First-principles data

Si2GeP3, 2D slab by DFT-HSE06 → ionization potential (IP) 6.23 eV
monoclinic SnPtS2Se2 (C2/m, #12), 2D slab, 1 monolayer by PBE+D3(BJ) → ionization potential (IP) 5.95 eV